Computed values

At the DFT-r2SCAN level, the (21-31) BaPt3Au2 surface (P6/mmm) shows a surface energy γ of 1.25 J/m2.